DFT results

LDA predicts that Ti₅W in No. 38 has a N(E) within ~0.2 eV of EF of 1.465 states/eV per atom. N12-SX gives Co₇In in No. 225 (remark: doubtful) a N(E) within ~0.2 eV of EF of 0.162 states/eV per atom. PBEsol gives ZrNiCuSi₂ in No. 119 a N(E) within ~0.2 eV of EF of 0.276 states/eV per atom, a Voigt–Reuss–Hill shear modulus of 92.03 GPa, a VRH Young's modulus of 234.8 GPa, an elastic constant C11 of 267.0 GPa, an elastic constant C12 of 111.9 GPa and an elastic constant C13 of 131.1 GPa. LDA gives LaAu₂GeSb in No. 129 a N(E) within ~0.2 eV of EF of 0.337 states/eV per atom. HISS+SOC predicts that BaCaTaNbO₆ in No. 216 (+3% uniaxial strain along [001]) has a N(E) within ~0.2 eV of EF of 0.229 states/eV per atom, a total energy per atom referenced to zero strain of 10.15 meV/atom and a uniaxial tensile stress (negative in compression) of 8.335 GPa. LDA gives Zr₂NbB₆ in No. 166 a N(E) within ~0.2 eV of EF of 0.211 states/eV per atom. r²SCAN gives Mn₄CoGe in No. 65 a N(E) within ~0.2 eV of EF of 1.009 states/eV per atom, a DOS spin polarization near EF of 24.21 % and a maximum site-projected spin moment of 2.450 Bohr magnetons. r²SCAN gives Nb₃B₄ in No. 71 (+2.4% uniaxial strain along [100]) a N(E) within ~0.2 eV of EF of 0.276 states/eV per atom, a total energy per atom referenced to zero strain of 9.087 meV/atom and a uniaxial tensile stress (negative in compression) of 11.51 GPa. HSE06 predicts that Fe₅CoPd₂Ni₂ in No. 123 (+2% biaxial strain in the (001) plane, other dimensions held) (remark: doubtful: it relaxed to a cell whose proportions differ from the given one's by over 8%) has a N(E) within ~0.2 eV of EF of 0.247 states/eV per atom, a DOS spin polarization near EF of -4.70 %, a maximum site-projected spin moment of 3.576 Bohr magnetons, a total energy per atom referenced to zero strain of 4.612 meV/atom and a half-trace of the in-plane stress tensor (compression negative) of 4.385 GPa. SCAN+rVV10 predicts that Y₂Ni₂Zn in No. 71 (+0.75% shear strain between [100] and [010]) has a N(E) within ~0.2 eV of EF of 0.622 states/eV per atom. LAK gives Pd₅Zn₃ in No. 65 a N(E) within ~0.2 eV of EF of 0.285 states/eV per atom. SOGGA predicts that Cu₂InGa₄ in No. 12 (+3% biaxial strain in the (100) plane, other dimensions held) has a N(E) within ~0.2 eV of EF of 0.368 states/eV per atom and a half-trace of the in-plane stress tensor (compression negative) of 4.230 GPa. PBEsol predicts that CrS in No. 194 has a N(E) within ~0.2 eV of EF of 0.717 states/eV per atom, a mean magnitude of the group velocity on the Fermi surface of 2.889 10⁵ m/s, a maximum site-projected spin moment of 2.326 Bohr magnetons, a magnetocrystalline anisotropy energy E_MCA (positive favors an easy axis) of -0.033 meV/atom, a volumetric magnetocrystalline anisotropy Kmc (positive for easy axis, negative for easy plane) of -0.395 MJ/m³ and an orbital contribution to the magnetic moment of the most magnetic element of -0.018 Bohr magnetons. In the lab, CrS (C2/c) shows an ordered moment of 3.4 μB (for Cr, 77 K). r²SCAN gives U2PdC2 in I4/mmm a N(E) within ~0.2 eV of EF of 0.974 states/eV per atom, a DOS spin polarization near EF of 60.50 % and a maximum site-projected spin moment of 1.370 Bohr magnetons. r²SCAN gives Sn₂Zn₃Se₂Te₃ in No. 44 a N(E) within ~0.2 eV of EF of 0.209 states/eV per atom. PBEsol predicts that PbCd₂Se₂Te in No. 156 (on the lattice of PbMg2Se2Te) has a N(E) within ~0.2 eV of EF of 0.098 states/eV per atom.